Calculated properties

crystal & symmetry & functional & volume per atom [Å³ per atom] \\
\hline
Ba$_{3}$Fe$_{2}$O$_{5}$F$_{2}$ & I4/mmm & PBE+U & 15.3 \\